Simulation summary

| Crystal | Symmetry | Case | Theory | Remark | Isotropic ¹⁷⁷Hf hyperfine coupling a [MHz] | Axial ¹⁷⁷Hf hyperfine coupling b (A∥ = a + 2b) [MHz] |
|---|---|---|---|---|---|---|
| hafnium(IV) oxide | Pca2₁, orthorhombic | nearest-neighbor Zr(Hf)–La(Hf) pair, charge 0, spin 1/2, about C1 symmetry, nucleus: Hf with 7 O at 2.02 to 2.25 Å, 2.1 Å from the atom with the most spin | DD-PBE0 on HSE06 geometries | a lower, rearranged state exists; the electron may be partly the host's own; the isotropic part lacks core polarization | -23.9 | -0.86 |
| ordered Hf₀.₅Zr₀.₅O₂ | Pc, monoclinic | nearest-neighbor N(O)–F(O) pair, polar orthorhombic phase, Hf and Zr in alternate (001) planes, charge +1, spin 1/2, on the O site with 1 Hf and 2 Zr at a mean 2.11 Å and the O site with 2 Hf and 1 Zr at a mean 2.11 Å, about C1 symmetry, nucleus: Hf with 5 O at 2.04 to 2.20 Å, 1 N at 2.17 Å and 1 F at 2.31 Å, 2.17 Å from the atom with the most spin | DD-PBE0 on HSE06 geometries | this charge is never the stable one; the isotropic part lacks core polarization | -16.8 | -0.72 |